Sn$_2$Tl$_4$FeSc$_2$ (space group I4/mmm, #139) by DFT (r2SCAN) (remark: doubtful: the cell is unstable against strain in DFT) → elastic constant C11 84.88 GPa, elastic constant C12 42.49 GPa, elastic constant C13 40.21 GPa, elastic constant C33 75.80 GPa, elastic constant C44 -2.88 GPa
Ni$_3$Ag$_4$Co (space group Pm, #6) by DFT (PBEsol) (remark: doubtful) → density 10.14 g/cm³, mean distance to the nearest neighbour 2.519 Å, lattice constant a 5.530 Å, lattice constant b 2.705 Å, lattice constant c 7.296 Å, β of the conventional cell 90.69 °
C$_3$S$_8$ (space group P$\bar{1}$, #2), P = 6 GPa by r2SCAN+D3(BJ) (remark: without LO-TO splitting) → highest zone-center phonon 1462 cm-1
AgGdOSe (space group P4/nmm, #129) by SevenNet-l3i5 (machine-learned potential) → formation energy -1.94 eV/atom
Sc2CoNiZn2 (space group Pmna) by DFT (r2SCAN) → volume 14.8 Å³/atom
LuCuCoP2 (space group I-4m2), on the lattice of LaCuCoP2 by PBEsol+SOC → density of states within about 0.2 eV of the Fermi level 0.377 states/eV per atom
Mg2Be4Se3Te3 (space group P3m1) by DFT (PBEsol) → volume 22.6 Å³/atom
Zn7Cu (space group Fmmm), -3% biaxial strain in the (010) plane by DFT (PBEsol) → mean in-plane stress, positive in tension -5.160 GPa
TaCo$_6$Si$_4$ (space group P$\bar{6}$m2, #187) by BEEF-vdW → density of states within about 0.4 eV of the Fermi level 0.750 states/eV per atom
AgRh$_2$Ge (space group Fm$\bar{3}$m, #225) by DFT (r2SCAN) → volume 14.5 Å³/atom
BiSc$_2$Se (space group Pmmn, #59) by hybrid DFT (HSE06) → bulk modulus 75 GPa
MgTiCl6 (space group R-3) by DFT (r2SCAN) → elastic constant C33 70.88 GPa, elastic constant C44 26.95 GPa, Poisson's ratio (Hill average) 0.184, longitudinal speed of sound in a polycrystal 4.732 km/s, transverse speed of sound in a polycrystal 2.946 km/s, elastic Debye temperature 341.6 K
Pd$_2$B (space group Pnnm, #58), biaxial ε$_∥$ = +0.75%, (001) plane by DFT (r2SCAN) → longest distance from Pd to its first shell of neighbours 2.152 Å, strain normal to the (001) plane -0.800 %
Ni$_2$AgAsO$_6$ (space group R3, #146), ferromagnetic (10$\bar{1}$1) planes stacked antiferromagnetically by DFT (r2SCAN) → volume 10.3 Å³/atom
ordered BaSn$_{0.75}$Ge$_{2.25}$ (space group Cm, #8) by hybrid DFT (HSE06) → density of states within about 0.4 eV of the Fermi level 0.348 states/eV per atom
Ag3TeSe4 (space group Cmmm), +1% uniaxial strain along [001] by DFT (PBEsol) (remark: doubtful) → density of states within about 0.4 eV of the Fermi level 0.432 states/eV per atom
cesium manganese bromide (space group P6$_3$/mmc, #194), (0001) biaxial strain, ε$_∥$ = +2%, ε$_⊥$ = 0 by PBEsol+DMFT (remark: not the ground state) → largest lasting moment of a d shell in the paramagnet 4.849 μB, largest instantaneous moment of a d shell 4.864 μB
Rh$_5$Co$_3$ (space group P4/mmm, #123) by MACE-MPA-0 (machine-learned potential) → elastic constant C44 156.7 GPa, Poisson's ratio (Hill average) 0.280, longitudinal speed of sound in a polycrystal 6.033 km/s, transverse speed of sound in a polycrystal 3.336 km/s, elastic Debye temperature 468.0 K
La2Pd4Al3Si (space group P-4m2), +2.4% biaxial strain in the (100) plane by DFT (PBEsol) → calculated band gap 0.00 eV
Hf$_2$NbO$_6$ (space group P4$_2$/mnm, #136) by DFT (r2SCAN) → density 8.227 g/cm³, mean distance to the nearest neighbour 2.046 Å, lattice constant a 4.809 Å, lattice constant c 9.528 Å, mean distance from the Hf site to its 6 nearest neighbours 2.079 Å
AlCuBe$_2$Te$_4$ (space group I$\bar{4}$2m, #121) by MS2 → hole mass (harmonic mean over directions) 0.346 m_e
Pb$_2$ZnPtO$_6$ (space group R3, #146), R3 ordered phase, 74% dissimilar pairs by DFT (PBEsol) → energy relative to the R3 order with 68% unlike pairs -17.58 meV/atom
Mg$_4$RbAs$_3$ (space group P4/mmm, #123) by PET-OMAD-S+D3(BJ) (machine-learned potential) → formation energy -0.63 eV/atom
Sc$_3$GeN (space group Pm$\bar{3}$m, #221) by HSE12 → lowest optical phonon at the zone centre (negative if imaginary) 141.5 cm⁻¹
Mg$_2$SbN$_3$ (space group C2/c, #15) by DFT (PBEsol) → bulk modulus 130 GPa
NpCuPO (space group P4/nmm), +2.4% uniaxial strain along [001] by BLYP → density of states within about 0.2 eV of the Fermi level 1.214 states/eV per atom, spin polarisation near the Fermi level 95.00 %, largest spin moment on one atom 3.218 μB
Sc2FeC2 (space group C2/m) by DFT (r2SCAN) → density 4.230 g/cm³, mean distance to the nearest neighbour 2.023 Å, lattice constant a 10.28 Å, lattice constant b 4.683 Å, lattice constant c 6.310 Å, β of the conventional cell 118.7 °
AgLuSe$_2$ (space group P$\bar{4}$2$_1$m, #113) by DFT (PBEsol) → formation energy -1.15 eV/atom
Sc$_3$As$_2$Te (space group P6$_3$/mmc, #194) by revTPSS → density of states within about 0.4 eV of the Fermi level 0.303 states/eV per atom
Rb2PdSSe (space group Cm) by hybrid DFT (HSE06) → volume 28.2 Å³/atom
PuCl3, sheet by DFT (PBEsol) → magnetic moment 1.25 μB/atom
orthorhombic SiSe2 (space group Ibam), +3% biaxial strain in the (001) plane by HSE06@PBE → calculated smallest direct gap 2.969 eV